Simulation summary

## TiNbZn₄ [F-43m]
HSE06 results
DOS near E_F (about ±0.2 eV): 0.623 states/eV per atom

## Sr₄Ag₃Sn [Pmm2]
r2SCAN results
DOS near E_F (about ±0.2 eV): 0.673 states/eV per atom

## MnPd₃Ni₄ [I4/mmm]
rVV10 results
DOS near E_F (about ±0.2 eV): 1.197 states/eV per atom
spin polarization near the Fermi level: -46.89 %
max. atomic spin moment m_s: 3.576 μB
MAE (positive for easy axis): -0.063 meV per atom
uniaxial magnetocrystalline anisotropy constant K_u (positive for easy axis): -0.762 MJ/m³
M_orb for the most magnetic atomic species: 0.019 μB

## ZrTaSe₄ [P-3m1]
r²SCAN+D3(BJ) results
DOS near E_F (about ±0.2 eV): 0.415 states/eV per atom

## Ta3NbMo4 [P4/mmm]
mBEEF results
DOS near E_F (about ±0.2 eV): 0.610 states/eV per atom

## CrRh [R-3m]
vdW-DF3-opt2 results
remark: not the ground state; doubtful
DOS near E_F (about ±0.2 eV): 1.218 states/eV per atom
average Fermi velocity: 4.052 10⁵ m/s
total energy with respect to the Pmma structure: 139.0 meV per atom

## Au₂CuSn [P4/mmm]
HSE06 results
DOS near E_F (about ±0.2 eV): 0.261 states/eV per atom
average Fermi velocity: 12.22 10⁵ m/s

## Au₂PdIn [I4/mmm]
optB86b-vdW results
DOS near E_F (about ±0.2 eV): 0.358 states/eV per atom
average Fermi velocity: 10.06 10⁵ m/s

## Rh₈Ge [I4/mmm], +3% biaxial strain in the (110) plane
TM results
DOS near E_F (about ±0.2 eV): 1.410 states/eV per atom

## Ni₂FeCo [I-4m2]
r2SCAN results
DOS near E_F (about ±0.2 eV): 0.796 states/eV per atom
average Fermi velocity: 3.191 10⁵ m/s
spin polarization near the Fermi level: -66.76 %
max. atomic spin moment m_s: 3.005 μB
M_orb for the most magnetic atomic species: 0.049 μB

## BaCdO₂ [P4/mmm]
LDA results
DOS near E_F (about ±0.2 eV): 0.191 states/eV per atom
average Fermi velocity: 2.965 10⁵ m/s
shear modulus (VRH average): 42.28 GPa
E_Hill: 111.6 GPa
second-order elastic constant C11: 155.1 GPa
second-order elastic constant C12: 92.30 GPa

## FeRhCu [P4/nmm]
r2SCAN results
DOS near E_F (about ±0.2 eV): 0.918 states/eV per atom
spin polarization near the Fermi level: -19.23 %
max. atomic spin moment m_s: 2.953 μB

## Ga₂Al₂NSb₃ [Cm]
HSE12s results
DOS near E_F (about ±0.2 eV): 0.103 states/eV per atom

## Ca₂Pd₂GaSn₃ [Cm]
LDA results
DOS near E_F (about ±0.2 eV): 0.366 states/eV per atom

## Ti₂Mo₃ [R-3m], on the lattice of V2Mo3
LDA results
DOS near E_F (about ±0.2 eV): 0.825 states/eV per atom

## MnCo₂Al₃ [P4/mmm]
r2SCAN results
remark: doubtful: the cell isn't fully relaxed
DOS near E_F (about ±0.2 eV): 0.507 states/eV per atom
spin polarization near the Fermi level: 15.83 %
max. atomic spin moment m_s: 2.712 μB

## Ti4CrMoNi2 [P4/mmm]
r²SCAN+rVV10 results
DOS near E_F (about ±0.2 eV): 0.875 states/eV per atom

## TaCo₂ [Fd-3m], -0.75% biaxial strain in the (001) plane
PBEsol results
DOS near E_F (about ±0.2 eV): 1.396 states/eV per atom
spin polarization near the Fermi level: -15.35 %
max. atomic spin moment m_s: 0.296 μB
E_strained − E_unstrained: 1.973 meV per atom
average in-plane stress (tensile positive): -3.439 GPa

## Rh₈FeCo [Cmmm]
PBEsol results
DOS near E_F (about ±0.2 eV): 1.341 states/eV per atom
spin polarization near the Fermi level: -0.20 %
max. atomic spin moment m_s: 2.559 μB

## CoNiW₂P₄ [P-3m1]
LDA (VWN) results
DOS near E_F (about ±0.2 eV): 0.329 states/eV per atom

## alpha-Fe2O3 [R-3c], +3.38% shear strain between [11-20] and [0001]
MS-B86bl results
DOS near E_F (about ±0.2 eV): 0.279 states/eV per atom
spin polarization near the Fermi level: -27.71 %
max. atomic spin moment m_s: 4.166 μB
measured: unstrained Fe2O3 (α, R-3c): ordered moment = 4.9 μB (for Fe, 4.2 K)

## NiCuAl₂ [Cmme], on the lattice of IrCuAl2
N12 results
DOS near E_F (about ±0.2 eV): 0.350 states/eV per atom

## famatinite-type Cu₃AsSe₄, +5.4% shear strain between [100] and [001]
AM05 results
DOS near E_F (about ±0.2 eV): 0.421 states/eV per atom
E_strained − E_unstrained: 5.745 meV per atom
shear stress: 1.503 GPa

## NbCu2Al [P63/mmc]
SOGGA results
DOS near E_F (about ±0.2 eV): 0.307 states/eV per atom